Calculated properties

At the DFT-r2SCAN level, Pr$_{2}$Co$_{14}$Al$_{3}$ in R$\bar{3}$m shows a cell volume per atom of 13.5 A^3/atom.
At the DFT-HSE06 level, CaAgAs in Pnma shows a calculated electronic band gap of 0.42 eV.
At the r2SCAN + spin-orbit coupling level, TlAu$_{3}$O$_{6}$ in C2/m shows a r2SCAN band gap with spin-orbit coupling of 1.32 eV.
According to DFT-r2SCAN, Y$_{2}$NiPt in P2$_{1}$/m has a n(Y 4d) per atom summed over filled states of 2.0, a band center ε_4d − E$_{F}$ of occupied Y states of -2.31 eV, a n(Ni 3d) per atom summed over filled states of 8.9, a band center ε_3d − E$_{F}$ of occupied Ni states of -1.68 eV, a n(Pt 5d) per atom summed over filled states of 9.0 and a band center ε_5d − E$_{F}$ of occupied Pt states of -3.59 eV.
At the DFT-r2SCAN level, Hf$_{4}$Ni$_{3}$As$_{8}$ in P$\bar{4}$m2 shows an ε$_{2}$^inter(3 eV) of 15 and an ε$_{2}$^inter(5 eV) of 10.
According to r2SCAN+rVV10, Pb$_{2}$SnS$_{3}$ in Imm2 has a hull distance of 35 meV atom⁻¹, an atomization energy per atom of 3.74 eV atom⁻¹, a density ρ of 6.80 g/cc and a formation energy per atom including spin-orbit coupling of -0.509 eV atom⁻¹.
At the r2SCAN+U level, Na$_{2}$LiVF$_{6}$ in P2$_{1}$/c shows an E$_{f}$ of -3.16 eV atom⁻¹.
At the r2SCAN+rVV10 level, In$_{2}$SiF$_{8}$ in C2/m shows an E$_{f}$ of -2.86 eV atom⁻¹.
According to DFT-r2SCAN, MoMnAl$_{2}$ in P4mm has an ε$_{2}$^inter(0.5 eV) of 4.1, an ε$_{2}$^inter(0.75 eV) of 4.6, an ε$_{2}$^inter(1 eV) of 9.5, an ε$_{2}$^inter(1.25 eV) of 22, an ε$_{2}$^inter(1.5 eV) of 28 and an ε$_{2}$^inter(2 eV) of 30.
At the DFT-r2SCAN level, La$_{3}$Cu$_{2}$Zn$_{9}$ in Immm shows a cell volume per atom of 18.7 A^3/atom.
According to r2SCAN+rVV10, Rb3La3USe8 in R-3m has a splitting between the top valence band and the next same-spin band of 0.03 eV.
At the r2SCAN+rVV10 level, H$_{2}$I$_{3}$ in Fdd2 shows a n(H 1s) per atom summed over filled states of 1.0, a band center ε_1s − E$_{F}$ of occupied H states of -4.76 eV, a n(I 5p) per atom summed over filled states of 5.0 and a band center ε_5p − E$_{F}$ of occupied I states of -2.11 eV.